Simulation summary

r2SCAN+D4 run on ordered Cs₁.₅K₀.₂₅Na₀.₂₅S (space group I4̄2m) (remark: doubtful: it includes the strain energy of another functional's geometry) finished: ΔH_mix relative to Cs₃KS₂ (P4̄m2) and Cs₃NaS₂ (P4̄m2) = -2.18 meV atom⁻¹
DFT-PBEsol run on CuNiLa₂O₆ (space group R3̄) finished: elastic tensor component C33 = 300.1 GPa, elastic tensor component C44 = 71.59 GPa, VRH Poisson's ratio = 0.365, polycrystalline longitudinal elastic wave velocity v_l = 5.841 km s⁻¹, aggregate shear-wave velocity V_S = 2.691 km s⁻¹, elastic-constant Debye temperature T_D = 404.6 K
DFT (LDA) run on Ru₅Nb₂Ta (space group Pbam) finished: electronic DOS in a window of about ±0.4 eV centered on the Fermi energy = 0.580 states/eV per atom
HSE06+D3 run on TiZrHfS₃Se₃ (space group R3) finished: V/N = 23.1 A^3/atom